Compound  Symmetry  System  Functional  Remark  Result
FePt2 (10-10) surface  #189  12.7 Å film  r2SCAN meta-GGA  -  density of states within about 0.2 eV of the Fermi level 0.646 states/eV per atom; spin polarisation near the Fermi level -54.56 %; largest spin moment on one atom 3.470 μB
Al5Co  #140  Cu_{Co} center, 1 in 4  HSE06 hybrid DFT  -  density of states within about 0.4 eV of the Fermi level 0.252 states/eV per atom
NbPd2  #71  In_{Pd} center, 1 in 18  r2SCAN meta-GGA  -  substitution energy 0.38 eV
WO2 (tungsten dioxide)  #225  (110) slab, 5.2 Å film  HSE06 hybrid DFT  doubtful: it includes the strain energy of another functional's geometry  surface energy 1.20 J/m2
Ca2N3Nb  #36  neutral V_{Ca} center, 36-atom cell, from the pure elements  r2SCAN+rVV10  doubtful: it includes the strain energy of another functional's geometry  defect formation energy 7.20 eV
Cu2IrMg4 (0001) surface  #166  21.1 Å film  TASK  -  density of states within about 0.2 eV of the Fermi level 0.459 states/eV per atom
InGa5AlAs7  R3m  -  r2SCAN+D3(BJ)-ATM  -  calculated widest gap near the Fermi level 0.642 eV; calculated gap between filled and empty levels 0.642 eV
Cd3S3SeZn (010) surface  #8  8.1 Å film  r2SCAN meta-GGA  -  calculated smallest direct gap 2.339 eV